DFT results

4H hexagonal Ag by DFT (PBEsol) -> DOS within ~0.2 eV of E$_{F}$ 0.273 states/eV per atom, mean Fermi speed 13.52 10⁵ m/s
(100)-oriented tetragonal YTaGe surface (P4/nmm), 4.0 Å film by DFT-LDA -> DOS within ~0.2 eV of E$_{F}$ 1.211 states/eV per atom
trigonal Hf$_{3}$ZrS$_{5}$Te$_{3}$ (P3m1), neutral tellurium-on-sulfur antisite (Te$_{S}$) (site 1 of 5), 48-atom cell by rev-vdW-DF2 -> DOS within ~0.4 eV of E$_{F}$ 0.229 states/eV per atom
YGeS (I4/mmm) by PET-OMat-S (machine-learned potential) -> lowest optical phonon frequency at Γ (imaginary shown as negative) 38.69 1/cm
ZnTeO3 (Pnma) by DFT (PBEsol) -> incompressibility 104 GPa
monoclinic Ge$_{3}$S$_{2}$Se (P2$_{1}$/m), chlorine atom occupying a sulfur lattice site (Cl$_{S}$) (site 2 of 2), 1 in 8 by r²SCAN+rVV10 -> a-axis length 5.893 angstrom, lattice parameter b 3.659 angstrom, cell parameter along the c axis 12.51 angstrom, average bond length at the dopant site (3 nearest neighbors) 2.762 angstrom, atomic volume change ΔΩ/Ω$_{0}$ 1.857 %
trigonal Ta$_{2}$NbV$_{2}$N$_{5}$ (P3m1) by r2SCAN meta-GGA -> a-axis length 2.874 angstrom, cell parameter along the c axis 13.91 angstrom
(100)-oriented tetragonal HfCoSi surface (I4/mmm), 3.7 Å film by r2SCAN meta-GGA -> work function 4.51 eV
rhombohedral LaB$_{2}$C (R$\bar{3}$m), neutral vacant lanthanum site (Va$_{La}$) (3-fold site), 48-atom cell, from the pure elements by r²SCAN+SOC (remark: doubtful: it includes the strain energy of another functional's geometry) -> E$_{f}$ 5.07 eV
rhombohedral InGa$_{5}$Al$_{2}$As$_{8}$ (R3m), neutral interstitial fluorine atom (F$_{i}$), 48-atom cell by r2SCAN meta-GGA -> greatest distance moved by any host atom 0.413 angstrom
W2Te3S (Cm) by DFT-LDA -> directional harmonic mean hole mass ⟨1/m$_{h}$*⟩⁻¹ 1.542 m0
orthorhombic PtGeTe (Pca2$_{1}$) by HISS -> theoretical largest eigenvalue gap in the neighborhood of the Fermi level 0.477 eV, theoretical electronic gap between occupied and empty levels 0.477 eV